Calculated properties

KCo(HCO₂)₃ (C2/c) by r2SCAN+U -> local magnetic moment on Co 2.65 Bohr magnetons
RhSrRa₂O₆ (Fm-3m) by r²SCAN -> electron effective mass 1.10 mₑ
C6H16I4N2Pb (P21/c) by r2SCAN+rVV10 -> ⟨q_Bader⟩(N) -1.13 e, ⟨q_Bader⟩(H) 0.22 e, ⟨q_Bader⟩(Pb) 1.02 e, ⟨q_Bader⟩(C) 0.04 e, ⟨q_Bader⟩(I) -0.61 e
Ba8RhPtAg2 (P2/m) by r²SCAN -> electric field gradient (EFG) V_zz at rhodium nuclei -3.25 ×10²¹ V/m², quadrupole asymmetry parameter for rhodium 0.38, electric field gradient (EFG) V_zz at silver nuclei 2.74 ×10²¹ V/m², quadrupole asymmetry parameter for silver 0.59
NiMo₅Ta₆ (Immm) by r²SCAN -> N(E_F) with SOC 0.56 per eV per atom
Ni5Pd3 (P4/mmm) by HSE06 -> computed E_g 0.00 eV
C20H14ClNO2 (P-1) by r2SCAN+rVV10 -> electron density-of-states effective mass 9.5 mₑ, N_c at room temperature 7.3e+20 per cm³, ΔE to next CB 0.01 eV, m_h* 10 mₑ, valence-band density-of-states effective mass 7.6 mₑ, effective density of states in the valence band at room temperature 5.2e+20 per cm³
Hf₂ScAs₃ (C2/m) by r²SCAN -> number of electrons in occupied 3d states per Sc atom 1.8, occupied Sc 3d band centre relative to E_F -2.84 eV, number of electrons in occupied 5d states per Hf atom 3.0, number of electrons in occupied 4s states per As atom 1.5, occupied As 4s band centre relative to E_F -11.62 eV, number of electrons in occupied 4p states per As atom 3.9
Ni₄MgSb (F-43m) by r²SCAN -> Ni–Ni nearest-neighbor distance 2.40 angstrom, Mg–Ni nearest-neighbor distance 2.82 angstrom, Ni–Sb nearest-neighbor distance 2.82 angstrom
TaCoAs (P-62m) by r²SCAN -> unscreened intraband plasma energy 2.38 eV, lowest principal unscreened plasma frequency 2.16 eV, lowest-energy plasmon 22.35 eV, α_s (opaque sample) 46 %, fraction of daylight transmitted by a 10-nm-thick film 21 %, width of the energy range where the principal components of Re ε differ in sign 0.00 eV
CdMgS₂ (P-4m2) by r²SCAN -> single-crystal elastic constant C11 91.9 GPa, single-crystal elastic constant C12 35.6 GPa, single-crystal elastic constant C13 53.2 GPa, single-crystal elastic constant C33 72.1 GPa, single-crystal elastic constant C44 28.4 GPa, single-crystal elastic constant C66 10.9 GPa
PtCoB (Fdd2) by r²SCAN -> (ρλ)_max (worst transport axis) 22.5 ×10⁻¹⁶ Ω m², transport spin polarization 50 %